Formula, Symmetry, System, Method, Remark, E_form [eV/atom], experimental value
MoGa, P213, -, PET-MAD-S 1.6 (machine-learned potential), -, 0.02, -
LiAuTe, #70, -, PET-OMAD-S (machine-learned potential), -, -0.41, -
Al2CS, P3m1, -, PET-OMat-S (machine-learned potential), -, -0.47, -
Ni₃AuCu₂Sn₂, #6, -, DFT-PBEsol, -, -0.11, -
In3GaS4, P3m1, -, DFT (LDA), doubtful: it includes the strain energy of another functional's geometry, -0.64, -
FeCo₂S₄, #12, -, PET-OMat-S (machine-learned potential), -, -0.41, -
Pb2YNbO6, Fm-3m, -, DFT-PBEsol, -, -2.28, -
CaF₂, #225, -, revTPSS, -, -3.93, "formation enthalpy = -1215 kJ/mol (fluorite, 298 K)"
TiPS₃, #12, -, PET-OMat-S (machine-learned potential), doubtful: it includes the strain energy of another functional's geometry, -0.70, -
Sn₂CSi, #115, -, DFT-PBEsol, -, 0.66, -
chalcopyrite CdSnSb₂, -, -, PET-MAD-S 1.6 (machine-learned potential), -, -0.09, -
Mn₄Te₃Se, #166, -, DFT-PBE, doubtful: it includes the strain energy of another functional's geometry, -0.12, -
InAl₂GaAs₃Sb, #1, P1 atomic arrangement with 58% mixed pairs, PET-MAD-S 1.6 (machine-learned potential), -, -0.42, -
Hf₃O, #149, -, DFT-PBE, doubtful: it includes the strain energy of another functional's geometry, -1.31, -
Sr2TiZrO6, P4/mmm, -, DFT (LDA), doubtful: it includes the strain energy of another functional's geometry, -3.60, -
Cs₂Pb₂Cl₃I₃, #47, -, PET-OMAD-S+D3(BJ) (machine-learned potential), -, -1.41, -